CrMn6Co5 (Cmmm) | r²SCAN+SOC | magnetic anisotropy constant: 0.053 MJ/m³ | magnetic anisotropy energy: 0.0039 meV per magnetic atom | magnetic anisotropy field: 0.077 T | magnetic hardness parameter: 0.15 | bound on the energy product: 102 kJ/m³
monoclinic intermetallic Mo2Ni5Pt2 (C2/m) | r²SCAN | field gradient Vzz (Pt): 9.03 ×10²¹ V/m² | field gradient's asymmetry (Pt): 0.24
triclinic Al17O21N3 (P1), C_O defect, crystallographic site 1a located at 0.15, 0.9, 0.17 | r²SCAN with HSE06 band edges (remark: further charges may be stable) | emission width at 300 K (hole capture at charge -2): 0.78 eV
V2CoPt3 (Cmmm) | r²SCAN | field gradient Vzz (Co): 1.02 ×10²¹ V/m² | field gradient's asymmetry (Co): 0.53
monoclinic strontium lanthanum fluoride SrLa2F8 (Cm), electrons | HSE06+SOC | highest power factor over relaxation time (300 K): 3.7 ×10¹⁰ W/(m K² s) | highest power factor over relaxation time (600 K): 9.5 ×10¹⁰ W/(m K² s) | highest power factor over relaxation time (900 K): 15 ×10¹⁰ W/(m K² s)
tetragonal Cu2PS4 (I-42m) | r²SCAN | elastic constant (C66): 17.7 GPa
orthorhombic strontium indium arsenide SrInAs (Pnma), holes | HSE06+SOC | Seebeck coefficient at 300 K (doping 1e+20 per cm³): 1 μV/K
tetragonal intermetallic IrPd2Pt9 (P4/mmm) | r²SCAN | field gradient Vzz (Ir): 2.25 ×10²¹ V/m² | field gradient's asymmetry (Ir): 0.00 | quadrupole coupling size (Ir): 44.5 MHz | highest NQR line (Ir): 22.2 MHz